Calculated properties

Q: What does LAK on r2SCAN geometries give for an O atom (bonded to 2 In and 1 Ga; 1.43 Å from the defect) at interstitial H (charge +1; as a hydroxyl; nearest metals Ga at 2.3 Å, In at 2.7 Å, In at 2.8 Å, Ga at 2.8 Å and In at 3.0 Å) in InGaZnO4 in the amorphous phase (remark: such values missed their lab check; a learned potential made the glass)?
A: The nuclear quadrupole coupling constant C_Q of ¹⁷O is 3.13 MHz.